crystal	symmetry	case	method	remark	result	measured
Cd3ZnS4	P3m1	on the lattice of Cd3ZnSe4	HSE06@PBE	-	calculated minimum vertical band gap 1.692 eV	-
Se	P3₂21, No. 154	P = 4.5 GPa	PBE+D3(BJ)	doubtful: the gap is so narrow that the bands may be crossed or inverted	calculated energy gap 0.08 eV	Se (grey (trigonal), P3121) at ambient pressure: band gap 1.8 eV
TaNbCN	P4/mmm, No. 123	biaxial ε∥ = +1.2%, (001) plane	r²SCAN	-	perpendicular strain ε⊥ along the (001) normal -0.424 %	-
IrCo	R3̄m, No. 166	biaxial ε∥ = +1%, (0001) plane	GGA-PBEsol	-	calculated energy gap 0.00 eV	-
CdSnO₃	R32, No. 155	-	PBE+D3(BJ)	without LO-TO splitting	maximum zone-center phonon frequency (no LO-TO splitting) 605 cm⁻¹	-
Zr₄Co₂In₅	P2/m, No. 10	biaxial ε∥ = +1.5%, (001) plane	PET-OMAD-S (machine-learned potential)	-	V/N 20.1 Å³/atom	-
YSc₂N₃	P4/mmm, No. 123	biaxial ε∥ = +1.5%, (100) plane	DFT-LDA	-	calculated energy gap 0.00 eV	-
Ti₄Ru₅Ni	P4/mmm, No. 123	-	optB88-vdW	doubtful: it includes the strain energy of another functional's geometry	ΔHf -0.55 eV per atom	-